Computed values

orthorhombic Pd₅Si (Cmcm, orthorhombic), neutral V_Pd (next to 12 Pd), 36-atom cell; HSEsol; average DOS within approximately ±0.4 eV of the Fermi level: 0.446 states/eV per atom
hexagonal BaPt₄In₆ (P6̄m2, hexagonal); TM; average DOS within approximately ±0.4 eV of the Fermi level: 0.359 states/eV per atom
orthorhombic YAu₃ (Pmmn, orthorhombic), Zn_Au (site 1 of 2), 1 in 24; PBEsol; average DOS within approximately ±0.4 eV of the Fermi level: 0.351 states/eV per atom
tetragonal ordered TiPtCuIn₀.₅Al₀.₅ (P4̄m2, tetragonal), neutral Ti_Al, 32-atom cell; LDA; average DOS within approximately ±0.4 eV of the Fermi level: 0.488 states/eV per atom
tetragonal ScCuGa₂ (P4/mmm, tetragonal), Lu_Sc, 1 in 8; r2SCAN+SOC; average DOS within approximately ±0.4 eV of the Fermi level: 0.460 states/eV per atom
Ta3Nb2CrC6 (P3m1), neutral Cr-on-Ta antisite (site 2 of 3), 48-atom cell; HSE06; average DOS within approximately ±0.4 eV of the Fermi level: 0.235 states/eV per atom; spin polarization around the Fermi energy: -5.61 %; M_tot per cell: 12.84 Bohr magnetons; highest spin magnetic moment among all atomic sites: 2.598 Bohr magnetons
orthorhombic Ti₅Ge₃ (Fmmm, orthorhombic); LDA; average DOS within approximately ±0.4 eV of the Fermi level: 1.068 states/eV per atom
monoclinic Nb₆Mo₅Rh (C2/m, monoclinic), neutral Rh_Mo (site 2 of 3), 24-atom cell; r2SCAN+SOC (remark: doubtful: the average over energy may be far from the value at the Fermi level itself, and can even change the other way); average DOS within approximately ±0.4 eV of the Fermi level: 0.554 states/eV per atom
monoclinic Y₂IrSi₂ (C2/m, monoclinic), Ni_Si (next to 1 Ir, 1 Si and 7 Y), 1 in 12; r2SCAN (remark: doubtful: the average over energy may be far from the value at the Fermi level itself, and can even change the other way); average DOS within approximately ±0.4 eV of the Fermi level: 0.540 states/eV per atom
MgPd2Au5 (Pbam), Cd substituting for Au (site 3 of 3), 1 in 20; r2SCAN+SOC; average DOS within approximately ±0.4 eV of the Fermi level: 0.260 states/eV per atom
Ru5Pt7 (Cm); HSE06; average DOS within approximately ±0.4 eV of the Fermi level: 0.691 states/eV per atom
orthorhombic ordered Hf₂TiSi₀.₅Ge₁.₅ (Amm2, orthorhombic); HSE06; average DOS within approximately ±0.4 eV of the Fermi level: 0.558 states/eV per atom; ΔH_mix relative to Hf₂TiSi₂ (P4/mbm) and Hf₂TiGe₂ (P4/mbm): 0.804 meV per atom
tetragonal MoFeRh₁₄ (P4/mmm, tetragonal), neutral V_Rh (site 1 of 5), 32-atom cell; optPBE-vdW; average DOS within approximately ±0.4 eV of the Fermi level: 1.251 states/eV per atom; spin polarization around the Fermi energy: 4.49 %; M_tot per cell: 7.143 Bohr magnetons; highest spin magnetic moment among all atomic sites: 2.942 Bohr magnetons
rhombohedral Sc₂Ge₃S₃Te₃ (R3m, rhombohedral); vdW-DF2; average DOS within approximately ±0.4 eV of the Fermi level: 0.351 states/eV per atom
rhombohedral Sr₃SbO₆ (R3̄, rhombohedral), Ta_Sr (site 1 of 2), 1 in 12; HSE06; average DOS within approximately ±0.4 eV of the Fermi level: 0.293 states/eV per atom
AlB2-type NbB₂, Ga_Nb, 12.5% Ga; LDA; average DOS within approximately ±0.4 eV of the Fermi level: 0.387 states/eV per atom
trigonal BaSrZn₆In (P3m1, trigonal); WC; average DOS within approximately ±0.4 eV of the Fermi level: 0.494 states/eV per atom
monoclinic YC₂ (C2/m, monoclinic); HSE12; average DOS within approximately ±0.4 eV of the Fermi level: 0.063 states/eV per atom
rhombohedral Al₈C₃N₄ (R3̄m, rhombohedral), Be_Al (next to 3 C), 1 in 24; HSE06; average DOS within approximately ±0.4 eV of the Fermi level: 0.082 states/eV per atom
trigonal CoAu₂Cu₃Sn₆ (P3m1, trigonal), Zn_Cu (next to 1 Co, 1 Cu and 6 Sn), 1 in 9; PBEsol; average DOS within approximately ±0.4 eV of the Fermi level: 0.438 states/eV per atom
B2 RhIn, Ga_In, 1 in 16; r2SCAN; average DOS within approximately ±0.4 eV of the Fermi level: 0.483 states/eV per atom
gamma-TiAl (P4/mmm); r2SCAN+rVV10; average DOS within approximately ±0.4 eV of the Fermi level: 0.803 states/eV per atom
WMoRh2 (Pmm2), neutral Rh-on-Mo antisite, 32-atom cell; WC; average DOS within approximately ±0.4 eV of the Fermi level: 0.732 states/eV per atom
Hf4ZrC4N (R3m), Sn substituting for Zr, 1 in 4; BEEF-vdW; average DOS within approximately ±0.4 eV of the Fermi level: 0.164 states/eV per atom
monoclinic VMo₃B₄ (Pm, monoclinic); PBEsol; average DOS within approximately ±0.4 eV of the Fermi level: 0.507 states/eV per atom; shear modulus (VRH average): 182.6 GPa; E_VRH: 459.8 GPa; maximum zone-centre vibrational frequency of the computational cell: 733.3 cm-1; ΔH_mix relative to VB (Pnma) and MoB (Pnma): -11.59 meV per atom; ν_VRH: 0.259
Co2AlSi2 (P-3m1), Sn substituting for Al, 1 in 9; HSE06; average DOS within approximately ±0.4 eV of the Fermi level: 0.226 states/eV per atom
cubic Hf₂Ru₆B (Fm3̄m, cubic); r2SCAN; average DOS within approximately ±0.4 eV of the Fermi level: 1.053 states/eV per atom
tetragonal YCuP (I4₁md, tetragonal), La_Y, 1 in 10; HSE06; average DOS within approximately ±0.4 eV of the Fermi level: 0.339 states/eV per atom
PdSnTe4 (P21/c); PBEsol; average DOS within approximately ±0.4 eV of the Fermi level: 0.540 states/eV per atom
orthorhombic Ca₂PdCuAl₄ (Amm2, orthorhombic), neutral V_Ca (next to 10 Al and 3 Pd), 32-atom cell; PBEsol; average DOS within approximately ±0.4 eV of the Fermi level: 0.414 states/eV per atom
orthorhombic Sc₅Pd₂As (Fmmm, orthorhombic), neutral V_Sc (11-fold site), 32-atom cell; PBEsol; average DOS within approximately ±0.4 eV of the Fermi level: 0.976 states/eV per atom
trigonal Hf₂NbC₃ (P3̄m1, trigonal), Zr_Nb, 1 in 4; PBEsol; average DOS within approximately ±0.4 eV of the Fermi level: 0.232 states/eV per atom